Simulation summary

formula	symmetry	case	theory	result
Bi3GeVMoO12	P1	He at an interstitial site	r²SCAN	binding energy of one added He atom -0.46 eV; volume that one added He atom takes up 6.0 Å³; change of the cell's net moment with one He atom added 0.00 μB
BePtBr6	Ibam	(100) surface	r²SCAN	ionization potential 6.89 eV
BaSc3S4	I4/mmm	(100) slab	r²SCAN	surface energy 0.18 J/m²
Hg4SeS3	Pmn21	interstitial H	r2SCAN+rVV10, against HSE06's band edges	formation energy of interstitial H⁺ at the valence-band top 0.28 eV